Calculated properties

When a two-dimensional crystal of monoclinic indium monoselenide in C2/m (2 layers) is calculated with LDA, the cleavage energy is 0.38 J m⁻².

When Se substituting for F in PbFCl in Pmmn (under -2% of biaxial strain in the (100) plane, 1 in 8) is calculated with SevenNet-l3i5 (machine-learned potential), the ΔE$_{sub}$ is 4.68 eV.

We ran PBE on Au$_2$Cu in P$\bar{3}$m1 and found that its average volume per atom is 16.4 Å3/atom.

When ordered In$_{0.5}$Al$_{0.5}$BP$_2$ in Amm2 is calculated with PBEsol, the reciprocal of the direction-averaged inverse hole effective mass is 0.262 m_0, the isotropic shear modulus μ (Hill approximation) is 63.52 GPa, the E$_{VRH}$ is 159.3 GPa, the highest Gamma-point phonon wavenumber of the calculated cell is 657.2 cm⁻¹, the Poisson's ratio (Hill) is 0.254 and the Vickers hardness H$_V$ from an empirical formula is 9.592 GPa.

We ran PBEsol on Co$_{Ru}$ (site 3 of 5) in MoRu$_4$ in P$\bar{6}$m2 (4.17% Co) and found that its density of electronic states g(E) within roughly 0.4 eV on either side of the Fermi level is 0.942 states/eV per atom.

When a two-dimensional crystal of ordered WS$_{0.5}$Se$_{1.5}$ in P2$_1$/m (1 layer) is calculated with HSE06@PBE (remark: doubtful), the ionization potential (IP) is 5.22 eV.

When a (001) slab of sodium thioarsenate (Na$_3$AsS$_4$) in P$\bar{4}$2$_1$c (14.4 Å film) is calculated with PBE, the ionization potential (IP) is 5.94 eV.

When neutral Ge$_{Mo}$ in MoGeSi in I4mm (27-atom cell) is calculated with LDA, the density of electronic states g(E) within roughly 0.4 eV on either side of the Fermi level is 0.272 states/eV per atom.

When Pd substituting for Li in LiAgO in P-42m (1 in 8) is calculated with optB86b-vdW (remark: doubtful: the moment doesn't fit the electron count, so bands are partly filled on this k-mesh), the net μ$_{spin}$ per cell is 0.501 Bohr magnetons and the largest on-site spin moment is 0.213 Bohr magnetons.

When a two-dimensional crystal of BiSbSe$_2$Te in R3m (1 layer) is calculated with PBEsol+D3(BJ), the average electron effective mass is 0.10 m_0.

We ran r2SCAN on the (001) surface of B20 NiSi in P213 (6.8 Å film) and found that its work function Φ is 4.67 eV. When NiSi (Pnma) is measured, the work function is 4.84 eV.

We ran PBEsol on the (11-20) surface of InBP2 in R3m (5.5 Å film) and found that its ionization potential (IP) is 4.30 eV.

We ran r2SCAN on Si$_3$GeSn$_2$ in Imm2 and found that its cell parameter a is 4.097 angstrom, its cell parameter along the b axis is 4.129 angstrom, its unit-cell parameter c is 17.70 angstrom, its theoretical density is 4.374 g/cm³, its mean nearest-neighbour distance is 2.481 angstrom and its minimum pair distance r$_{min}$ (H atoms omitted) is 2.417 angstrom.

When a (001) slab of magnesium metasilicate (MgSiO$_3$) (about 7 Å thick, with Se for the outermost O) is calculated with PBE, the ionization potential (IP) is 4.90 eV.

We ran PBE on ordered Al$_{0.375}$Ga$_{0.625}$Te$_{0.25}$Se$_{0.25}$S$_{0.5}$ in P1 and found that its average volume per atom is 27.3 Å3/atom.

When a (100) slab of polar orthorhombic zirconia (10.5 Å film) is calculated with HSE06@PBE, the ionization potential (IP) is 8.53 eV.